Calculated properties

[HSE] YAgSe2(001) surface (P-421m), outermost layer 2 Se, subsurface Y, from the bulk band edges: EA = 3.6 eV
[r²SCAN+rVV10] InAl4Sb5(010) surface (Imm2), outermost layer InSb, subsurface AlSb, from the bulk band edges: EA = 3.5 eV
[r²SCAN] La2ScCrS6(010) surface (P21/c), outermost layer S, subsurface S and La, from the bulk band edges: EA = 4.8 eV
[HSE] CaZn3(CO3)4 (R32), (10-11) surface, ending in O over O and C, from the bulk band edges: EA = 1.6 eV
[HSE] V4SiSe4S4(110) surface (F-43m), outermost layer a half layer of Se2S2, subsurface V, V2SiSe2S2, V and Se2S2, from the bulk band edges: EA = 4.4 eV
[r²SCAN] HoHSe(11-22) surface (P-6m2), outermost layer HoHSe, subsurface HoHSe, from the bulk band edges (remark: 4f levels left out): EA = 2.3 eV
[HSE] BaSrTi2O6 (P4/mmm), (101) surface, ending in half a plane of SrO over TiO2, from the bulk band edges: EA = 2.9 eV
[HSE] AgVOF4(001) surface (P21/c), outermost layer F, subsurface O, from the bulk band edges: EA = 5.1 eV
[HSE] Mn2PtS6(20-1) surface (C2/m), outermost layer 3 S, subsurface Mn2Pt, from the bulk band edges: EA = 5.3 eV
[r²SCAN] spinel CdRh2O4(110) surface, outermost layer a half layer of Rh, subsurface O, from the bulk band edges: EA = 4.0 eV
[HSE] Ca5Si2N6(11-2) surface (C2/m), outermost layer Ca, subsurface Ca2N2, from the bulk band edges: EA = -0.5 eV
[r²SCAN] rock-salt MgS (Fm-3m), (110) surface, ending in MgS over MgS, from the bulk band edges: EA = 2.3 eV
[r²SCAN+rVV10] CuSiF6·4H2O(010) surface (P21/c), outermost layer H, subsurface H and O, from the bulk band edges: EA = 4.2 eV
[HSE] Ba6Si2O(001) surface (P21/c), outermost layer O, subsurface 2 Ba, from the bulk band edges: EA = 1.8 eV
[r²SCAN+rVV10] Ba2CaSnS4(10-1) surface (P2/m), outermost layer S, subsurface BaSn, from the bulk band edges: EA = 2.4 eV
[r²SCAN] lithium hexahydroxostannate(001) surface (P21/c), outermost layer H, subsurface O, from the bulk band edges: EA = 1.9 eV